Within HSE, LiPtAsO₅ (P1̄, #2) is found to have a theoretical least direct gap of 4.05 eV.
MgCdSb₄ (C2, #5) was studied in HSE, where its theoretical least direct gap equals 0.67 eV.
As measured, PbI2 (hexagonal (brucite type), P-3m1) has a density of 6.16 g/cm³. As measured, PbI2 (hexagonal, P-3m1) has a band gap of 2.3 eV (300 K, direct). PbI₂ (lead iodide) (P6₃/mmc, #194) was studied in HSE06+D3, where its theoretical least direct gap equals 2.88 eV, its density equals 6.41 g/cm³ and its energy above competing phases equals 83 meV/atom.
In the lab, GaSe (hexagonal, P63/mmc) shows a density of 5.03 g/cm³. In the lab, GaSe (mixed γ-ε) shows a smallest direct gap of 2.13 eV (single crystal, 1.5 K, at zone centre, mixed γ-ε stacking, exciton series fit). γ′-gallium selenide was studied in HSE, where its theoretical least direct gap equals 2.14 eV, its density equals 4.42 g/cm³ and its energy above competing phases equals -93 meV/atom.
Within PBE0, LuBeF5 (Pnma) is found to have a theoretical least direct gap of 10.46 eV, a density of 5.21 g/cm³ and an energy above competing phases of 13 meV/atom.
Within r²SCAN, CaBe₃O₄ (P6̄2c, #190) is found to have a theoretical least direct gap of 4.44 eV.
In the lab, Fe2O3 (corundum, R-3c) shows a smallest direct gap of 2.58 eV (photoelectrochemical spectral response). In the lab, Fe2O3 (hematite, R-3c) shows a density of 5.26 g/cm³ (specific gravity). Within HSE, Fe₂O₃ (ferric oxide) (C2/m, #12) is found to have a theoretical least direct gap of 3.20 eV, a density of 4.81 g/cm³ and an energy above competing phases of 29 meV/atom.
Within HSE, BiIn₂Te₄ (I4/m, #87) is found to have a theoretical least direct gap of 1.27 eV.
Within HSE, CdBeGeO₄ (Pnma, #62) is found to have a theoretical least direct gap of 3.77 eV and a density of 5.83 g/cm³.
MgGe₄Te₅ (I4, #79) was studied in HSE, where its theoretical least direct gap equals 1.05 eV.
Within HSE, GaGeCN (P3m1) is found to have a theoretical least direct gap of 3.09 eV, a theoretical band gap with spin-orbit coupling of 3.07 eV, a density of 6.01 g/cm³ and an energy above competing phases of 218 meV/atom.
Experimentally, Si2Te3 (hexagonal, P-31c) has a band gap of 1.89 eV and a density of 4.5 g/cm³. Within HSE, Si₂Te₃ (silicon telluride) (Cm, #8) is found to have a theoretical least direct gap of 2.65 eV, a density of 3.58 g/cm³ and an energy above competing phases of 11 meV/atom.
Within r²SCAN, InAlSe₃S₂ (Cc, #9) is found to have a theoretical least direct gap of 1.89 eV.
PdPtS₂ (P4₂/m, #84) was studied in HSE, where its theoretical least direct gap equals 0.97 eV.
Within HSE, BaPdAs₂O₇ (C2/m, #12) is found to have a theoretical least direct gap of 3.39 eV and a theoretical band gap with spin-orbit coupling of 3.29 eV.
Pb₂SnO₆ (Pnnm, #58) was studied in HSE, where its theoretical least direct gap equals 1.00 eV, its density equals 8.78 g/cm³ and its energy above competing phases equals 16 meV/atom.
Within HSE, SiB₂S₃ (Im3̄, #204) is found to have a theoretical least direct gap of 0.55 eV.
WMoTe4 (P-6m2) was studied in HSE06+D3, where its theoretical least direct gap equals 1.49 eV, its theoretical band gap with spin-orbit coupling equals 0.85 eV, its density equals 9.23 g/cm³ and its energy above competing phases equals 33 meV/atom.
Within GGA-PBEsol, K₂LiAsO₄ (P2₁2₁2₁, #19) is found to have a theoretical least direct gap of 3.79 eV.
Within r²SCAN, Be2PCl (Cc) is found to have a theoretical least direct gap of 3.21 eV.
Cu₂SiTe₃ (Pnma, #62) was studied in HSE, where its theoretical least direct gap equals 1.20 eV.
Ga₂SeS (P2/m, #10) was studied in r2SCAN+rVV10, where its theoretical least direct gap equals 2.07 eV.
Within HSE, ZnAl2SiAs4 (I-42m) is found to have a theoretical least direct gap of 1.94 eV and a theoretical band gap with spin-orbit coupling of 1.86 eV.
Within HSE, LiIn5S8 (F-43m) is found to have a theoretical least direct gap of 1.68 eV, a density of 4.42 g/cm³ and an energy above competing phases of -3 meV/atom.